Calculated properties

r2SCAN meta-GGA gives GaIn2AsP2 (Cc, no. 9) (remark: doubtful: it includes the strain energy of another functional's geometry) an energy relative to the composition-weighted average of Ga3AsP2 and In3AsP2 in their Cmc21 forms of 6.355 meV/atom.